Calculated properties

GePdTh (space group P63mc) by r²SCAN => ρ 10.47 g/cm³, E_compound − E_competing phases -76 meV/atom, cohesion energy 5.64 eV per atom, density of states at the Fermi level 0.14 per eV per atom
AgMnTe2 (space group Pna21) by r²SCAN => ρ 5.63 g/cm³, E_compound − E_competing phases 69 meV/atom, cohesion energy 2.92 eV per atom, density of states at the Fermi level 0.38 per eV per atom
B2Mo2Ru (space group P4/mbm) by r²SCAN => ρ 9.41 g/cm³, cohesion energy 6.29 eV per atom, density of states at the Fermi level 0.72 per eV per atom
F12P2Pb (space group P-4m2) by r²SCAN+rVV10 => ρ 3.93 g/cm³, E_compound − E_competing phases 30 meV/atom, cohesion energy 4.18 eV per atom